Compound, Symmetry, System, Theory, DOS near EF (about ±0.2 eV) [states/eV per atom]
VTaNbIr, F-43m, on the lattice of TiTaNbIr, mBEEF, 0.518
Sr2AgCu, R3m, -, HSE06, 0.465